DFT results

tetragonal CsRh<sub>2</sub>As<sub>2</sub> (space group I4/mmm, #139) / phonons alone in PBEsol, at 300 K / electron mean free path λ (300 K) 12.4 nm
hexagonal ThRhAl (space group P-62m, #189) / phonons alone in PBEsol, at 300 K / electron mean free path λ (300 K) 4.8 nm
hexagonal ThRuSb (space group P-62m, #189) / phonons alone in PBEsol, at 300 K / electron mean free path λ (300 K) 3.5 nm
tetragonal YNi<sub>2</sub>SiP (space group I4mm, #107) / phonons alone in PBEsol, at 300 K / electron mean free path λ (300 K) 11.0 nm
hexagonal CeB<sub>2</sub> (space group P6/mmm, #191) / phonons alone in PBEsol, at 300 K / electron mean free path λ (300 K) 4.7 nm
tetragonal ZrCo<sub>2</sub>Si<sub>2</sub> (space group I4/mmm, #139) / phonons alone in PBEsol, at 300 K / electron mean free path λ (300 K) 10.7 nm
YRh2 (space group Fd-3m) / phonons alone in PBEsol, at 300 K / electron mean free path λ (300 K) 6.8 nm
tetragonal ordered Mg<sub>0.5</sub>Zn<sub>0.5</sub>Pt (space group I4/mmm, #139) / phonons alone in PBEsol, at 300 K / electron mean free path λ (300 K) 34.2 nm
RhSn (space group P213) / phonons alone in PBEsol, at 300 K / electron mean free path λ (300 K) 12.3 nm
TiFe (space group Pm-3m) / phonons alone in r²SCAN, at 300 K / electron mean free path λ (300 K) 37.9 nm
tetragonal SrCuSbF (space group P4/nmm, #129) / phonons alone in PBEsol, at 300 K / electron mean free path λ (300 K) 6.6 nm
Ni3Hg2S2 (space group R-3m) / phonons alone in PBEsol, at 300 K / electron mean free path λ (300 K) 9.4 nm